compound, case, functional, remark, result
"indium gallium oxide (amorphous, 3 In per 1 Ga)", "O vacancy (charge +1; the missing O was bonded to 4 In; nearest metals In at 2.0 Å, In at 2.3 Å, In at 2.6 Å, In at 3.4 Å and In at 3.9 Å)", HSE06 on r2SCAN geometries, not checked against measurements; a learned potential made the glass; it may ionize in a larger cell; this form is never the stable one in HSE06, "rms EPR linewidth ΔB_rms (whole pattern, In, Ga and H hyperfine structure) 232.4 mT; RMS field spread σB of the whole In, Ga and H EPR hyperfine pattern about its center of gravity (largest single-nucleus contribution excluded) 67.7 mT; fractional spin participation ratio in a supercell of approximately 180 atoms 0.050"
amorphous oxide with a metal composition of In:Ga:Zn = 1:1:4, "interstitial H (charge 0; as H on metal; nearest metals Zn at 1.7 Å, Zn at 1.7 Å, Zn at 3.3 Å, Ga at 3.4 Å and In at 3.5 Å)", LAK on r2SCAN geometries, not checked against measurements; a learned potential made the glass; the structure isn't a minimum in HSE06; this form is never the stable one in HSE06, "rms EPR linewidth ΔB_rms (whole pattern, In, Ga and H hyperfine structure) 11.4 mT; RMS field spread σB of the whole In, Ga and H EPR hyperfine pattern about its center of gravity (largest single-nucleus contribution excluded) 8.7 mT; fractional spin participation ratio in a supercell of approximately 160 atoms 0.084"
amorphous Ga2O3, "interstitial H (charge 0; as unbonded H; nearest metals Ga at 2.4 Å, Ga at 2.4 Å, Ga at 2.5 Å, Ga at 2.7 Å and Ga at 3.0 Å)", HSE06 on r2SCAN geometries, not checked against measurements; a learned potential made the glass; this form is never the stable one in HSE06, "rms EPR linewidth ΔB_rms (whole pattern, In, Ga and H hyperfine structure) 23.8 mT; RMS field spread σB of the whole In, Ga and H EPR hyperfine pattern about its center of gravity (largest single-nucleus contribution excluded) 3.5 mT; fractional spin participation ratio in a supercell of approximately 180 atoms 0.015"
amorphous InGaZnO4 of low density (5.53 g/cm³), "O vacancy (charge +1; the missing O was bonded to 3 In; nearest metals In at 2.1 Å, In at 2.3 Å, In at 2.4 Å, Ga at 3.6 Å and Zn at 3.7 Å)", r2SCAN, not checked against measurements; a learned potential made the glass; this form is never the stable one in HSE06, "rms EPR linewidth ΔB_rms (whole pattern, In, Ga and H hyperfine structure) 514.1 mT; RMS field spread σB of the whole In, Ga and H EPR hyperfine pattern about its center of gravity (largest single-nucleus contribution excluded) 31.7 mT; fractional spin participation ratio in a supercell of approximately 170 atoms 0.043"
"indium gallium oxide (amorphous, 1 In per 1 Ga)", "O vacancy (charge +1; the missing O was bonded to 1 In and 2 Ga; nearest metals Ga at 1.7 Å, Ga at 2.0 Å, In at 2.3 Å, In at 3.5 Å and In at 3.5 Å)", r2SCAN, not checked against measurements; a learned potential made the glass; this form is never the stable one in HSE06, "rms EPR linewidth ΔB_rms (whole pattern, In, Ga and H hyperfine structure) 67.7 mT; RMS field spread σB of the whole In, Ga and H EPR hyperfine pattern about its center of gravity (largest single-nucleus contribution excluded) 36.6 mT; fractional spin participation ratio in a supercell of approximately 180 atoms 0.045"
"gallium zinc oxide (amorphous, 1 Ga per 5 Zn)", "O vacancy holding two H (charge +1; as two H on metals; the missing O was bonded to 2 Ga and 1 Zn; nearest metals Ga at 1.7 Å, Zn at 1.8 Å, Ga at 2.9 Å, Zn at 3.5 Å and Zn at 3.5 Å)", LAK on r2SCAN geometries, not checked against measurements; a learned potential made the glass; this form is never the stable one in HSE06, "rms EPR linewidth ΔB_rms (whole pattern, In, Ga and H hyperfine structure) 14.6 mT; RMS field spread σB of the whole In, Ga and H EPR hyperfine pattern about its center of gravity (largest single-nucleus contribution excluded) 1.7 mT; fractional spin participation ratio in a supercell of approximately 150 atoms 0.046"
amorphous oxide with a metal composition of In:Ga:Zn = 1:3:2, O vacancy (charge +1), HSE06 on r2SCAN geometries, not checked against measurements; a learned potential made the glass; such forms are almost never the stable ones; some sites may ionize in a larger cell, "standard deviation of the full EPR spectrum due to In, Ga and H hyperfine coupling, averaged over 35 sites 157.0 mT; standard deviation σ of the entire electron paramagnetic resonance spectrum due to indium, gallium and hydrogen hyperfine splittings, smallest of 35 sites 35.7 mT; total In, Ga and H hyperfine broadening of the ESR signal (1σ), highest of 35 sites 548.1 mT; 1σ spread over 35 sites in the rms width of the full EPR spectrum due to In, Ga and H hyperfine splittings 148.4 mT"
"indium zinc oxide (amorphous, 1 In per 1 Zn)", "O vacancy holding one H (charge 0; as H on metal; the missing O was bonded to 2 In and 2 Zn; nearest metals In at 2.0 Å, Zn at 2.1 Å, In at 2.2 Å, Zn at 2.3 Å and Zn at 3.0 Å)", r2SCAN, not checked against measurements; a learned potential made the glass; it may ionize in a larger cell; this form is never the stable one in HSE06, "rms EPR linewidth ΔB_rms (whole pattern, In, Ga and H hyperfine structure) 197.1 mT; RMS field spread σB of the whole In, Ga and H EPR hyperfine pattern about its center of gravity (largest single-nucleus contribution excluded) 19.0 mT; fractional spin participation ratio in a supercell of approximately 160 atoms 0.069"